Simulation summary

DyNiBi (F-43m) by r²SCAN → electron polaron mass 0.64 m_e
K₃MoO(SH)S₃ (Pmn2₁) by r2SCAN+rVV10 and r2SCAN → electron polaron mass 9.2 m_e
Cs₂Te₂ (Pbam) by r2SCAN+rVV10 and r2SCAN → electron polaron mass 2.2 m_e
TiSnO₄ (Cm) by r²SCAN → electron polaron mass 2.7 m_e
YInS₃ (P2₁/m) by r2SCAN+rVV10 and r2SCAN → electron polaron mass 1.2 m_e
HfFeRuSi (F-43m) by r²SCAN → electron polaron mass 1.2 m_e
CaLaCuSe₃ (Cmcm) by r2SCAN+rVV10 and r2SCAN → electron polaron mass 1.3 m_e, hole polaron mass 2.2 m_e
Ca₂ZrSe₄ (Pbam) by r2SCAN+rVV10 and r2SCAN → electron polaron mass 1.3 m_e, hole polaron mass 1.1 m_e